First-principles data

At the HSE06 on r2SCAN+rVV10 geometries level, anatase TiO2 with 4 Zn for Ti and 8 Ta for Ti in 12 formula units (lowest arrangement found, stress-free) (remark: the same calculation in r2SCAN+rVV10 missed its lab check; these methods wrongly put other TiO2 phases below rutile) shows a relative phase energy E − E(rutile) of 29.4 meV per formula unit. According to DD-PBE0 on HSE06 geometries, the Y-Si pair (YZr–SiZr) in monoclinic ZrO2 (charge 0, spin 1/2, about C1 symmetry, nucleus: Zr with 7 O at 2.05 to 2.31 Å, 2.12 Å from the atom with the most spin) (remark: a lower, rearranged state exists) has a CQ(⁹¹Zr) of -29.0 MHz and an atomic spin population (Voronoi partitioning) of -0.015 electrons.